HSE06-D3(BJ)//r2SCAN+rVV10 run on a-SiO2 (4.1 OH/nm²), reaction O-H* + Hf(MeCp)2Me2 → O-Hf(MeCp)2Me* + CH4 (Hf(MeCp)2Me2 = dimethylbis(methylcyclopentadienyl)hafnium) at a full inhibitor layer of acetic acid (bound by AcOH + OH* → C2H3O2* + H2O; 3.4 per nm²), less one molecule per cell,, slab cell with a surface area of 1.45 nm² (remark: not checked against measurements; one patch of a glass that a learned potential made; the separated products may be too high; the slab has a lower form) finished: reaction energy (from the separated reactants to the separated products) = -2.18 eV
rev-vdW-DF2 run on reaction Ru(acac)* → Ru* + acac* on Ru/Si-terminated CsCl-type RuSi(110), acac: acetylacetonate (remark: this method puts whole depositions too far uphill) finished: reaction energy (each species adsorbed separately) = 0.72 eV
rev-vdW-DF2 run on elementary step SiH2N(C(CH3)(NCH3))(CH3)* → SiH2* + Me-amd* over Si-terminated RhSi(011) (structure type MnP, b < a < c setting), Me-amd: N,N'-dimethylacetamidinate (remark: not checked against measurements) finished: reaction energy (each species adsorbed separately) = 0.17 eV
r2SCAN+rVV10//rev-vdW-DF2 run on the reaction Ti(CH3CH(CH3)O)2* → Ti(CH3CH(CH3)O)(CH3C(CH3)O)* + H* on Al-terminated Al3Ti(110) (remark: this method puts whole depositions too far uphill; may include the slab's own magnetism; the program warned about an electronic state) finished: reaction energy (each species adsorbed separately) = 0.74 eV
r2SCAN+rVV10 run on mono-H-terminated Si(111), one H per top-layer Si, etch step (*Si)GeBr3 → *SiBr + GeBr2(g) (GeBr2 leaving), A = 1.15 nm² per surface cell (remark: not checked against measurements) finished: reaction energy (to the adsorbed products, before desorption) = 0.42 eV
optB88-vdW//r2SCAN+rVV10 run on a-Al2O3 (7.2 OH/nm²), reaction O-H* + Mo(NMe2)4 → O-Mo(NMe2)3* + HNMe2 (Mo(NMe2)4 = tetrakis(dimethylamido)molybdenum) at a full inhibitor layer of bis(dimethylamino)dimethylsilane (bound by SiMe2(NMe2)2 + H* → SiC4H12N* + C2H7N; 1.8 per nm²), slab cell with a surface area of 1.11 nm² (remark: not checked against measurements; one patch of a glass that a learned potential made; the slab has a lower form) finished: reaction energy (from the separated reactants to the separated products) = 0.27 eV
rev-vdW-DF2//r2SCAN+rVV10 run on AlN(0001) with a mixed 3:1 NH2:NH3 termination, one group on every top Al atom, reaction N-H* + Ru(cymene)(chd) → N-Ru(cymene)(chd·H)* (Ru(cymene)(chd) = (1,3-cyclohexadiene)(p-cymene)ruthenium), slab cell with a surface area of 1.00 nm² (remark: not checked against measurements; includes a surface proton's move; the polar slab has an unscreened field) finished: reaction energy (from the separated reactants to the adsorbed products, with the surface annealed) = 0.61 eV
r2SCAN+rVV10 run on bare Ru(0001), reaction SiH4 → SiH3* + H*, 1.01 nm² cell (remark: not checked against measurements; other bonds change too) finished: reaction energy (from the separated reactants to the adsorbed products) = -3.45 eV
r2SCAN+rVV10 run on pristine W(110), reaction MoCl5 → MoCl4* + Cl* at a full inhibitor layer of diethyl sulfide (bound by Et2S → C2H5S* + C2H5*; 2.7 per nm²), slab cell with a surface area of 1.48 nm² (remark: not checked against measurements; the inhibitors move aside, over an unknown barrier) finished: reaction energy (from the separated reactants to the adsorbed products) = -3.34 eV
r2SCAN+rVV10 run on hydrogenated amorphous silicon carbonitride (SiCN:H) with 39% H (modelled as Si36N22C28H54), reaction Si-C + CH3OH → Si-OCH3 + H-C of one molecule with one Si-C bond, lowest found in a search over such bonds (remark: this method missed its lab check on reaction energies; the glass is a bond-switching model) finished: reaction energy (from the free gas and the empty glass, negative if favourable) = -2.24 eV
RPBE//rev-vdW-DF2 run on the reaction MoO(C6H6)* → MoO* + C6H6* on Mo(321) (remark: this method puts whole depositions too far uphill) finished: reaction energy (each species adsorbed separately) = 0.07 eV
optB88-vdW//rev-vdW-DF2 run on reaction Ni(iPr-dad)2* → Ni(CH3CH(CH3)NCHCHNC(CH3)CH3)(iPr-dad)* + H* on Al/Ni-terminated NiAl(110), iPr-dad: 1,4-diisopropyl-1,4-diazabutadiene (remark: this method puts whole depositions too far uphill) finished: reaction energy (each species adsorbed separately) = -0.88 eV
optB88-vdW//rev-vdW-DF2 run on elementary step H2O2* + iPr-amd* → OOH* + HiPr-amd* over Cu(111), HiPr-amd: N,N'-diisopropylacetamidine, iPr-amd: N,N'-diisopropylacetamidinate (remark: not checked against measurements) finished: reaction energy (each species adsorbed separately) = -0.33 eV
r2SCAN+rVV10 run on TiN(111), with a full layer of NH in the places of the next N, reaction N-H* + Ru(EtCp)2 → N-Ru(EtCp)* + EtCpH (Ru(EtCp)2 = bis(ethylcyclopentadienyl)ruthenium), 0.93 nm² cell (remark: not checked against measurements; the gaseous product is hardly bound there) finished: reaction energy (from the separated reactants to the adsorbed products) = 1.15 eV
r2SCAN+rVV10//rev-vdW-DF2 run on reaction TiBr* + H* → Ti* + HBr* on Al-terminated γ-TiAl(110) (remark: this method puts whole depositions too far uphill; the energy of spin polarization is rev-vdW-DF2's; the slab's lower magnetic state isn't used) finished: reaction energy (each species adsorbed separately) = 2.80 eV
r2SCAN+rVV10//rev-vdW-DF2 run on loss of one H atom from adsorbed Co(CH2CHCH2)(CO)3 to the Co/Si-terminated CoSi(100) surface, leaving Co(CH2CHCH)(CO)3* and H* (remark: this method puts whole depositions too far uphill; the energy of spin polarization is rev-vdW-DF2's; the slab's lower magnetic state isn't used) finished: reaction energy (each species adsorbed separately) = -0.31 eV
rev-vdW-DF2 run on the reaction SiHBr* → SiH* + Br* on Mo/Si-terminated tetragonal MoSi2(110) (remark: not checked against measurements) finished: reaction energy (each species adsorbed separately) = -0.43 eV
optB88-vdW//rev-vdW-DF2 run on reaction Ni(CH2CHCH2)(Cp)* → Ni(Cp)* + CH2CHCH2* on Si-terminated NiSi2(111) (remark: this method puts whole depositions too far uphill) finished: reaction energy (each species adsorbed separately) = -1.19 eV
RPBE//rev-vdW-DF2 run on the reaction NH3* + Cl* → NH2* + HCl* on Ni/Si-terminated NiSi(010) (axes b < a < c) (remark: not checked against measurements) finished: reaction energy (each species adsorbed separately) = 1.22 eV
optB88-vdW//rev-vdW-DF2 run on *SiCl2CH3 → *SiClCH3 + *Cl on CoSi2(111) (Si-terminated) (remark: not checked against measurements) finished: reaction energy (each species adsorbed separately) = 0.09 eV
optB88-vdW//r2SCAN+rVV10 run on amorphous HfO2 with 6.7 OH per nm², reaction Hf(NEtMe)4 → HfC12H32N4(H)* (in which the surface's O-H bond parts, with what it took from the surface in brackets; Hf(NEtMe)4 = tetrakis(ethylmethylamido)hafnium) at a full inhibitor layer of bis(dimethylamino)dimethylsilane (bound by SiMe2(NMe2)2 + H* → SiC4H12N* + C2H7N; 1.7 per nm²), 1.19 nm² cell (remark: not checked against measurements; a product has no bond to the surface, and might desorb; one patch of a glass that a learned potential made) finished: reaction energy (from the separated reactants to the adsorbed products) = -1.10 eV
optB88-vdW//rev-vdW-DF2 run on the reaction cyclo[C(CHCH)CHCHCHCH]* → cyclo[C(CHC)CHCHCHCH]* + H* on Ni(111) (remark: not checked against measurements) finished: reaction energy (each species adsorbed separately) = -0.01 eV
optB88-vdW//rev-vdW-DF2 run on bond scission of adsorbed Mo(OH)Cl4 that gives MoCl4* and OH* on the Si-terminated (110) surface of Mo3Si (remark: this method puts whole depositions too far uphill) finished: reaction energy (each species adsorbed separately) = -0.19 eV
rev-vdW-DF2 run on surface reaction IrF6* + H* ⟶ IrF5* + HF* on the Al/Ir-terminated IrAl(110) slab (remark: this method puts whole depositions too far uphill; the surface itself rearranges) finished: reaction energy (each species adsorbed separately) = -1.11 eV
r2SCAN on r2SCAN+rVV10 geometries run on glassy Nb2O5, reaction Nb-O + H2O → Nb-OH + H-O of one molecule with one Nb-O bond, breaking one 1.88 Å bond, chosen for its low saddle-point energy, between an attacked Nb with 5 O ligands and a leaving O linking 2 Nb at an angle of 99° (remark: the same calculation in r2SCAN+rVV10 missed its lab check on reaction energies; a learned potential made the glass; other bonds change too; the search is unsure in glasses with a metal; the molecule splits at another bond first; the attacked bond doesn't fully break) finished: reaction energy (from the free gas and the empty glass, negative if favourable) = -1.13 eV
rev-vdW-DF2//r2SCAN+rVV10 run on amorphous Si3N4 with 4.3 NH2 and 4.3 NH per nm², reaction benzotriazole → C6H4N3* + H* (by N-H scission, opening one of the surface's Si-N bonds), 1.16 nm² cell (remark: not checked against measurements; its edge-sharing tetrahedra may be unusually reactive; one patch of a glass that a learned potential made; the slab has a lower form) finished: reaction energy (from the separated reactants to the adsorbed products) = -0.72 eV
r2SCAN+rVV10//rev-vdW-DF2 run on *CH2CC → *CHCC + *H on NbSi2(10-12) (Si-terminated) (remark: not checked against measurements; the surface itself rearranges) finished: reaction energy (each species adsorbed separately) = -0.19 eV
optB88-vdW//rev-vdW-DF2 run on decomposition of surface-bound BHCl to surface-bound BH and chlorine adatom on Rh(111) (remark: not checked against measurements) finished: reaction energy (each species adsorbed separately) = -0.77 eV
r2SCAN+rVV10//rev-vdW-DF2 run on decomposition of surface-bound CHNH2 to surface-bound CHNH and hydrogen adatom on Ir(111) (remark: not checked against measurements) finished: reaction energy (each species adsorbed separately) = 0.09 eV
rev-vdW-DF2 on r2SCAN+rVV10 geometries run on a-Si:H supercell of composition H12Si108 (hydrogen atomic fraction 10%), reaction Si-H + HF → Si-F + H2 of one molecule with one Si-H bond, min. found across such bonds (remark: the same calculation in r2SCAN+rVV10 missed its lab check on reaction energies; a learned potential made the glass; some cells of the glass have a lower form) finished: reaction energy (from the free gas and the empty glass, with the by-product removed to the gas, negative if favourable) = -1.10 eV
optB88-vdW//rev-vdW-DF2 run on reaction AlH(N(CH3)2)2* → AlH(N(CH3)2)* + N(CH3)2* on Al-terminated Al3Ta(110) (remark: this method puts whole depositions too far uphill) finished: reaction energy (each species adsorbed separately) = 0.51 eV
optB88-vdW//rev-vdW-DF2 run on transfer of one Cl atom from adsorbed SiClN(C(CH3)(NCH(CH3)2))(CH(CH3)2) to the Ni-terminated δ-Ni2Si(100) surface (cell axes b < a < c) to leave adsorbed SiN(C(CH3)(NCH(CH3)2))(CH(CH3)2) (remark: not checked against measurements; the surface itself rearranges) finished: reaction energy (each species adsorbed separately) = -0.22 eV